Computed values

Crystal	Space group	Case	Functional	Result
CaNiC2 (calcium nickel carbide)	Amm2, No. 38	-	GGA-PBEsol	aggregate shear-wave velocity VS 4.367 km/s; elastic Debye temperature θD 626.1 K
In2Al3P5 (indium aluminum phosphide)	I-4m2, No. 119	-	GGA-PBEsol	compression modulus 78 GPa
VFe4AlPb2 intermetallic	R-3m, No. 166	-	r²SCAN	ΔHf 0.59 eV/atom
Pt4Ge4Te3S	R3, No. 146	-	PET-MAD-S 1.6 (machine-learned potential)	V/N 20.0 Å3/atom
Cu2PdZn4	I4/mmm	-	r²SCAN	theoretical density 8.136 g/cm3; avg. NN distance rNN 2.578 Å; cell parameter a 5.401 Å; lattice parameter c 6.927 Å; mean Cu-site bond distance (CN = 8) 2.578 Å
PtCs2Cl2Br2	Pmm2, No. 25	(001) in-plane biaxial strain of -2%	vdW-DF3-opt2	V/N 36.6 Å3/atom
Cd4Zn2SeTe5	P3m1, No. 156	(0001) in-plane biaxial strain of +3%	HSE	calculated energy gap 1.30 eV
ZrHfPt intermetallic	P4/nmm, No. 129	-	GGA-PBEsol	V/N 19.1 Å3/atom